Calculated properties

Task: estimate the DD-r²SCANH result for TaPtGa (F-43m).
Answer: computed smallest direct gap 1.487 eV

Q: What does DFT-PBEsol give for Mn2Pt3 (I4/mmm, no. 139) (remark: not the ground state)?
A: The density is 16.04 g/cm³, the mean distance to the nearest neighbour is 2.641 Å, the lattice constant a is 2.819 Å, the lattice constant c is 18.11 Å and the mean distance from the Mn site to its 12 nearest neighbours is 2.710 Å.

Task: estimate the DFT-HSE06 result for ordered Ga0.5Al0.5N (P4/nmm, no. 129) (biaxially strained by +1.6% in the (001) plane).
Answer: computed smallest direct gap 3.283 eV

Q: What does DFT-r2SCAN give for Ba4AsSbBr2 (P2/m, no. 10)?
A: The formation energy is -1.89 eV/atom.